crystal, space group, case, functional, μ(Si) at the transition state [Bohr magnetons], defect relaxation volume in the saddle-point configuration [Å3], nearest silicon-aluminum distance at the transition state [Å], nearest silicon-vanadium distance at the transition state [Å]
V2AlC, P63/mmc, "Si migration by the vacancy mechanism, on Al's site, paired with a vacancy of Al", r²SCAN, 0.0, -2.9, 2.65, 2.66